First-principles data

Compound	Symmetry	System	Functional	Remark	Effective mass of electrons [m₀]
monoclinic NbO₈TaY₂	P2	+3% uniaxial strain along [010], other dimensions held	DFT-PBE	doubtful	3.32
orthorhombic HgIPZn	Pmm2	-2% biaxial strain in the (001) plane	DFT (LDA)	-	0.15